Simulation summary

formula; system; method; remark; result
otherwise H-covered Si(001)-2×1; "reaction C2H4(g) → C2H4* (addition to dangling bonds; one C atom bonds to each site) at the two atoms of one dimer (bare Si and bare Si), 2.36 nm² cell"; HSE06-D3(BJ)//r2SCAN+rVV10; r2SCAN+rVV10 missed its lab check on barriers; "activation barrier (from the adsorbed state) 0.09 eV; transition-state energy (relative to the separated reactants) -0.60 eV; reverse barrier 1.87 eV"
hydroxylated α-cristobalite SiO2(101) with 4.9 single silanols per nm²; "reaction O-MoOCl3* + H2O → O-MoOCl2(OH)* + HCl (co-reactant's ligand exchange; following O-H* + MoOCl4 → O-MoOCl3* + HCl; the grafted Mo is bonded to one O of the surface), 1.63 nm² supercell"; ωB97M-V//r2SCAN+rVV10; r2SCAN+rVV10 missed its lab check on barriers; "activation barrier (from the adsorbed state) 0.81 eV; transition-state energy (relative to the separated reactants) -0.08 eV; reverse barrier (from the adsorbed products) 0.10 eV; overall barrier (largest rise from any state to a later one, desorption included) 1.17 eV"